Ti2V2CrC5 (R3m), neutral carbon vacancy defect (Va(C)) (next to 3 Cr and 3 V), periodic cell with 40 atoms
functional: DFT (PBEsol)
average outward relaxation of the first-neighbor shell around the defect: 0.104 angstrom
largest displacement magnitude among host-lattice atoms: 0.126 angstrom